Simulation summary

HSE06 on r2SCAN geometries run on amorphous Ga-Zn mixed oxide with a molar Ga-to-Zn ratio of 1:5, Zn atom (bonded to 4 O; 3.57 Å from the defect) at an O vacancy (charge +2; the missing O was bonded to 4 Zn; nearest metals Zn at 1.9 Å, Zn at 2.4 Å, Zn at 2.7 Å, Zn at 2.8 Å and Ga at 3.1 Å) (remark: such values missed their lab check; a learned potential made the glass; includes a lasting rearrangement of the glass) finished: ⁶⁷Zn NMR quadrupolar coupling parameter C_Q = 13.9 MHz
HSE06 on r2SCAN geometries run on amorphous-phase InGaZnO4, Zn atom (neighbours O at 1.90, 1.91 and 2.12 Å; H at 1.63 Å; nearest metal Ga at 3.00 Å; 1.63 Å from the defect) at an O vacancy holding two H (charge 0; as two H on metals; the missing O was bonded to 2 Ga and 1 Zn; nearest metals Ga at 1.7 Å, Ga at 1.9 Å, Zn at 2.0 Å, Zn at 3.8 Å and In at 3.9 Å) (remark: such values missed their lab check; a learned potential made the glass) finished: ⁶⁷Zn NMR quadrupolar coupling parameter C_Q = 31.8 MHz, η (EFG) = 0.62